Simulation summary

Q: What does rev-vdW-DF2//r2SCAN+rVV10 give for the etch step *Ti + *OH + HCl(g) → *Ti-Cl + H2O(g) (HCl turning OH into H2O; once the site has reacted with 1 HCl) on bare rutile-phase TiO2(110) slab (1.15 nm² cell) (remark: not checked against measurements; sensitive to the slab's thickness)?
A: The net reaction energy including product desorption, relative to the separated reactants is 0.63 eV, the reaction energy from the separated reactants to the separated products, at the best site found is 0.21 eV and the reaction energy before product desorption, relative to the separated reactants is -1.02 eV.

Task: estimate the RPBE//rev-vdW-DF2 result for scission of surface-bound Ru(CH3)F4 into surface-bound RuF4 and CH3 on Ru(0001) (remark: this method puts whole depositions too far uphill).
Answer: reaction energy with each species adsorbed separately -0.25 eV

Q: What does rev-vdW-DF2 give for CH3CCH2* → CH2CCH2* + H* on Al/Rh-terminated RhAl(110) (remark: not checked against measurements)?
A: The reaction energy with each species adsorbed separately is -0.11 eV.

Q: What does optB88-vdW//rev-vdW-DF2 give for the reaction PF2O* → PF2* + O* on Ir(111) (remark: not checked against measurements)?
A: The reaction energy with each species adsorbed separately is 0.51 eV.

Task: estimate the optB88-vdW//rev-vdW-DF2 result for the reaction MoO(NH3)* → Mo(NH3)* + O* on Mo/N-terminated β-Mo2N(001) (remark: this method puts whole depositions too far uphill).
Answer: reaction energy with each species adsorbed separately 0.86 eV

Q: What does RPBE//r2SCAN+rVV10 give for the reaction C4H10O3P* + H2O → BuPO3H2 + OH* at a full inhibitor layer of butylphosphonic acid (bound by BuPO3H2 → PC4H10O3* + ½ H2; 5.4 per nm²) on bare W(110) surface (1.48 nm² cell) (remark: r2SCAN+rVV10 missed its lab check on layers' densities and losses; other bonds change too)?
A: The final-state energy with products adsorbed, relative to reactants at infinite separation is 1.94 eV, the energy of the separated products relative to the separated reactants is -0.90 eV and the E_des of the gaseous product is -2.84 eV.

Task: estimate the rev-vdW-DF2//r2SCAN+rVV10 result for the reaction Ru(tmm)(CO)3 → Ru(tmm)(CO)2* + CO* (Ru(tmm)(CO)3 = tricarbonyl(trimethylenemethane)ruthenium) at a full inhibitor layer of butylphosphonic acid (bound by BuPO3H2 → PC4H10O3* + H*; 3.8 per nm²), less one molecule per cell, on clean (001) surface of C54-type TiSi2 (1.57 nm² cell) (remark: not checked against measurements; a surface atom is drawn up, over an unknown barrier; the slab has a lower form).
Answer: final-state energy with products adsorbed, relative to reactants at infinite separation 0.36 eV

Q: What does r2SCAN+rVV10 give for the reaction O-H* + HfCp(NMe2)3 → O-Hf(C5H5)(NMe2)2* + HNMe2 (HfCp(NMe2)3 = (cyclopentadienyl)tris(dimethylamido)hafnium) at a full inhibitor layer of benzenethiol (bound by PhSH + OH* → C6H5S* + H2O; 4.2 per nm²) on amorphous HfO2 surface bearing 6.7 OH groups per nm² (1.19 nm² cell) (remark: not checked against measurements; a surface atom is drawn up, over an unknown barrier; one patch of a glass that a learned potential made; the separated products may be too high)?
A: The energy of the separated products relative to the separated reactants is 0.58 eV.

Task: estimate the rev-vdW-DF2 result for the reaction Cu(hfac)(vtms)* → Cu(vtms)* + hfac* on Al-terminated θ-CuAl2(001) (hfac: hexafluoroacetylacetonate, vtms: vinyltrimethylsilane, SiC5H12) (remark: this method puts whole depositions too far uphill; the surface itself rearranges).
Answer: reaction energy with each species adsorbed separately -1.07 eV

Q: What does RPBE//rev-vdW-DF2 give for cyclo[CH2CH2CH2CH2CH2](ads) → cyclo[CH2CH2CH2CH2CH](ads) + H(ads) over Al-terminated Al3Ti (110) (remark: not checked against measurements)?
A: The reaction energy with each species adsorbed separately is 0.87 eV.

Q: What does rev-vdW-DF2 give for the reaction CH3C(CH)NH2* → CH3C(C)NH2* + H* on Rh(111) (remark: not checked against measurements)?
A: The reaction energy with each species adsorbed separately is -0.17 eV.

Task: estimate the optB88-vdW//r2SCAN+rVV10 result for the reaction Mo(C6H6)2 → C12H11Mo* + H* (by C-H scission) at a full inhibitor layer of bis(dimethylamino)dimethylsilane (bound by SiMe2(NMe2)2 → SiC6H17N2* + ½ H2; 2.0 per nm²), less one molecule per cell, on bare Mo(110) surface (1.54 nm² cell) (remark: not checked against measurements; a structure isn't fully relaxed; the inhibitors move aside, over an unknown barrier).
Answer: final-state energy with products adsorbed, relative to reactants at infinite separation -2.86 eV

Task: estimate the ωB97M-V//r2SCAN+rVV10 result for the reaction O-H* + Si2Cl6 → O-SiCl3* + SiHCl3 on amorphous SiO2 surface bearing 4.1 OH groups per nm² (1.45 nm² cell) (remark: not checked against measurements; one patch of a glass that a learned potential made; the slab has a lower form).
Answer: final-state energy with products adsorbed, relative to reactants at infinite separation -2.18 eV, energy of the separated products relative to the separated reactants -1.51 eV, reaction energy including product desorption, relative to the separated reactants, with the surface annealed -1.65 eV and E_des of the gaseous product 0.68 eV

Q: What does rev-vdW-DF2 give for the dissociation of SiClF* into SiF* and Cl* on Si-terminated hexagonal MoSi2(10-11) (remark: not checked against measurements)?
A: The reaction energy with each species adsorbed separately is -0.35 eV.

Q: What does RPBE//rev-vdW-DF2 give for the reaction cyclo[C(CH3)(SiH2)CHCHCHCH]* → (MeCp)* + SiH2* on Sc/Si-terminated ScSi(010) (axes c < a < b) (remark: not checked against measurements; the program warned about an electronic state)?
A: The reaction energy with each species adsorbed separately is -1.19 eV.

Q: What does rev-vdW-DF2//r2SCAN+rVV10 give for the reaction MoOCl4 → MoOCl3* + Cl* on model native oxide of W: a-WO3, 4.1 OH nm⁻² (1.46 nm² cell) (remark: not checked against measurements; one patch of a glass that a learned potential made)?
A: The final-state energy with products adsorbed, relative to reactants at infinite separation is -0.96 eV.

Task: estimate the rev-vdW-DF2//r2SCAN+rVV10 result for the reaction N-H* + MoF6 → N-MoF5* + HF on a-Si3N4 with 4.3 F/nm² and 4.3 NH/nm² (1.16 nm² cell) (remark: not checked against measurements; its edge-sharing tetrahedra may be unusually reactive; one patch of a glass that a learned potential made; the slab has a lower form).
Answer: final-state energy with products adsorbed, relative to reactants at infinite separation -0.29 eV, energy of the separated products relative to the separated reactants 0.08 eV and E_des of the gaseous product 0.37 eV

Q: What does optB88-vdW//rev-vdW-DF2 give for decomposition of adsorbed CH2C(CH2)NC to adsorbed CH2CCH2 and adsorbed CN on Ni/Si-terminated NiSi(111) (remark: not checked against measurements)?
A: The reaction energy with each species adsorbed separately is -0.33 eV.

Q: What does ωB97M-V//r2SCAN+rVV10 give for the reaction pyrrole → NC4H4* + H* (by N-H scission) on amorphous Al2O3 surface bearing 7.2 OH groups per nm² (1.11 nm² cell) (remark: not checked against measurements; one patch of a glass that a learned potential made; the slab has a lower form)?
A: The final-state energy with products adsorbed, relative to reactants at infinite separation is 0.20 eV.

Task: estimate the RPBE//r2SCAN+rVV10 result for the etch step (*NH)2(*O)SiF + HF(g) + H2O(g) → (*NH)(*O)SiF2 + *NH2 + H2O(g) (HF breaking the Si-N back bond, with H2O as the proton's relay) on amorphous Si2N2O surface bearing 1.7 NH2 groups, 3.4 OH groups and 3.4 NH groups per square nanometer (at the Si that starts bonded to F at 1.59, O at 1.64, N at 1.69 and N at 1.71 Å, whose 1.71 Å bond breaks, 1.18 nm² cell) (remark: not checked against measurements; its edge-sharing tetrahedra may be unusually reactive; one patch of a glass that a learned potential made; one site of one small amorphous model; the surface is metastable, as it has a lower form).
Answer: energy of the separated products relative to the separated reactants -0.72 eV, energy of the adsorbed products relative to the separated reactants -0.90 eV and desorption energy E_des of the volatile product 0.17 eV

Q: What does r2SCAN+rVV10//rev-vdW-DF2 give for AlH(CH3)2I* + ScI2* → Al(CH3)2I* + ScHI2* on Al3Sc(111) (Al/Sc termination) (remark: this method puts whole depositions too far uphill)?
A: The reaction energy with each species adsorbed separately is -0.18 eV.

Task: estimate the r2SCAN+rVV10 result for the reaction PH3(g) → PH2* + H* (dissociative adsorption; PH2 goes to the Si atom and H to the As atom) at the two atoms of one dimer (bare Si and bare As) on clean Si(001)-2×1 (2.36 nm² cell) (remark: not checked against measurements).
Answer: reaction energy from separated reactants to product -1.09 eV

Q: What does rev-vdW-DF2 give for the reaction Rh(CH3NC(CH2)NCH3)* → Rh* + CH3NC(CH2)NCH3* on Si-terminated MnP-type RhSi(011) (axes b < a < c) (remark: this method puts whole depositions too far uphill)?
A: The reaction energy with each species adsorbed separately is 0.74 eV.

Q: What does rev-vdW-DF2 give for cleavage of adsorbed cyclo[CH(SiH)CHCHCHCH] into adsorbed cyclopentadienyl and adsorbed SiH on the Si-terminated CoSi2(111) surface (remark: not checked against measurements)?
A: The reaction energy with each species adsorbed separately is -0.03 eV.